According to r2SCAN meta-GGA, MgTe (P63/mmc, hexagonal) (under an applied pressure of 4 GPa) has an onset of the high-absorption region (α ≥ 10/μm) of 3.818 eV, a reflectance (589 nm) of 20.28 %, a real refractive index (589 nm) of 2.639, an extinction coefficient at 589 nm of 0.002, a real refractive index (193 nm) of 1.962 and an extinction coefficient at 193 nm of 2.592. According to r2SCAN meta-GGA, K4Li2AlGaP4 (I222, orthorhombic) (under an applied pressure of 4 GPa) (remark: doubtful) has a harmonic mean of the directional hole effective masses of 0.965 m_0. At the MACE-MPA-0 (machine-learned potential) level, ilmenite-type ZnTiO3 (R-3) (+1% biaxial strain in the (0001) plane) shows an average volume per atom of 11 Å^3/atom. At the HSE06 hybrid DFT level, KTlInF7 (Immm) (Imm2 order with 100% unlike pairs) shows an E_f of -2.4 eV atom⁻¹. At the HSE06 hybrid DFT level, BaSrScNbO6 (R3, rhombohedral) shows an average volume per atom of 14 Å^3/atom. According to DFT (PBEsol), In4P3As (R3m, rhombohedral) (remark: doubtful: the gap is so narrow that the bands may be inverted) has a me* of 0.02 m_0. At the DFT-LDA level, Ti3Fe2Pd (P4/mmm, tetragonal) shows an E_f of -0.5 eV atom⁻¹. According to DFT (PBEsol), W4IrPt3 (Fmm2, orthorhombic) has a density of states within about 0.2 eV of the Fermi energy of 0.557 states/eV per atom. At the PET-OMat-S (machine-learned potential) level, Nb2Mn4GeSi (P4/mmm) shows a wavenumber of the lowest-lying optical phonon at the Brillouin zone centre (negative if imaginary) of 144.7 cm-1. At the DFT (PBEsol) level, FeBiO4 (I41md, tetragonal) shows an average volume per atom of 12 Å^3/atom. At the PET-OMat-S (machine-learned potential) level, LuCu2Al3 (P6/mmm, hexagonal) shows a Voigt–Reuss–Hill shear modulus of 66.81 GPa, a Young's modulus (Voigt–Reuss–Hill average) of 163.2 GPa, a stiffness matrix element C11 of 170.4 GPa, a stiffness matrix element C12 of 48.70 GPa, a stiffness matrix element C13 of 59.79 GPa and a stiffness matrix element C33 of 209.0 GPa. According to DFT (PBEsol), CoMn (P3m1, trigonal) has an average volume per atom of 10 Å^3/atom. According to rSCAN, t-ZrO2 ([100]–[001] shear strain: +1.5%) (remark: doubtful) has a harmonic mean of the directional hole effective masses of 1.540 m_0. At the DFT (PBEsol) level, Ti4MnAg3 (P4/mmm, tetragonal) shows an E_f of -0.1 eV atom⁻¹. According to LAK, Y2Sc2O (P4/mmm) (at 2 GPa) has a calculated band-gap energy of 0.0 eV. According to r2SCAN meta-GGA, AuZn2Sn (P4/mmm, tetragonal) has a stiffness matrix element C44 of -7.94 GPa. According to DFT (PBEsol), W3Mo4 (Fmm2, orthorhombic) (uniaxially strained by +1.6% along [001]) has a density of states within about 0.2 eV of the Fermi energy of 0.581 states/eV per atom, a strain energy of 4.023 meV/atom and a tension-positive uniaxial stress of 5.357 GPa. According to HSE06+D3, POCl3 (Pmn21, orthorhombic) (under an applied pressure of 1.5 GPa) has a calculated band-gap energy of 6.4 eV. At the r2SCAN meta-GGA level, MgNbFeAl (F-43m, cubic) (constrained to the MgNbRuAl lattice) shows a Voigt–Reuss–Hill shear modulus of 45.46 GPa, a Young's modulus (Voigt–Reuss–Hill average) of 115.5 GPa, a stiffness matrix element C11 of 130.2 GPa, a stiffness matrix element C12 of 60.74 GPa, a stiffness matrix element C44 of 54.44 GPa and a highest spin magnetic moment among all atomic sites of 1.825 Bohr magnetons. At the r2SCAN meta-GGA level, Ag2CuAl (P4/mmm) shows a stiffness matrix element C13 of 112.7 GPa, a stiffness matrix element C33 of 128.2 GPa, a stiffness matrix element C44 of 64.34 GPa, a Poisson's ratio (Hill) of 0.368, an aggregate compressional wave velocity VP of 4.467 km/s and a transverse acoustic velocity vT in polycrystalline form of 2.040 km/s. At the rVV10 level, C2I4O2Pt2 (C2/c, monoclinic) (+1.6% (010) biaxial strain) shows an average volume per atom of 29 Å^3/atom. According to PET-MAD-S 1.6 (machine-learned potential), Ca2LaInSi (I4mm, tetragonal) has a wavenumber of the lowest-lying optical phonon at the Brillouin zone centre (negative if imaginary) of 75.90 cm-1. At the r2SCAN meta-GGA level, HfSc2Pt2Ag3 (Amm2, orthorhombic) shows a longest Hf–neighbour distance in the first coordination sphere of 2.716 Å. At the r2SCAN+D3(BJ) level, Ga5InP4Sb2 (Pmm2, orthorhombic) (remark: doubtful: it includes the strain energy of another functional's geometry) shows an E_f of -0.3 eV atom⁻¹.